First-principles data

| Formula | Case | Functional | Result |
|---|---|---|---|
| neutral Si atom interacting with a neutral Se atom in vacuum | lowest-energy electronic solution found | scalar-relativistic r²SCAN | highest occupied orbital energy (1.1 Å apart) -4.24 eV; highest occupied orbital energy (1.2 Å apart) -4.75 eV; highest occupied orbital energy (1.3 Å apart) -5.25 eV; highest occupied orbital energy (1.4 Å apart) -5.65 eV; highest occupied orbital energy (1.5 Å apart) -5.98 eV; highest occupied orbital energy (1.6 Å apart) -6.24 eV |
| neutral Rh atom interacting with a neutral Pb atom in vacuum | lowest-energy electronic solution found | scalar-relativistic r²SCAN | highest occupied orbital energy (0.9 Å apart) -4.90 eV; highest occupied orbital energy (1 Å apart) -5.94 eV; highest occupied orbital energy (1.1 Å apart) -5.89 eV; highest occupied orbital energy (1.2 Å apart) -5.31 eV; highest occupied orbital energy (1.3 Å apart) -4.69 eV; highest occupied orbital energy (1.4 Å apart) -3.58 eV |
| an isolated pair of neutral Se and Ba atoms | lowest electronic state found | scalar-relativistic r²SCAN | highest occupied orbital energy (0.3 Å apart) -3.95 eV; highest occupied orbital energy (0.35 Å apart) -2.95 eV; highest occupied orbital energy (0.4 Å apart) -4.10 eV; highest occupied orbital energy (0.45 Å apart) -3.37 eV; highest occupied orbital energy (0.5 Å apart) -3.41 eV; highest occupied orbital energy (0.6 Å apart) -3.28 eV |
| neutral Ar atom interacting with a neutral K atom in vacuum | lowest-energy electronic solution found | scalar-relativistic r²SCAN | highest occupied orbital energy (1 Å apart) -2.55 eV; highest occupied orbital energy (1.1 Å apart) -2.06 eV; highest occupied orbital energy (1.2 Å apart) -2.91 eV; highest occupied orbital energy (1.3 Å apart) -2.70 eV; highest occupied orbital energy (1.4 Å apart) -2.71 eV; highest occupied orbital energy (1.5 Å apart) -2.53 eV |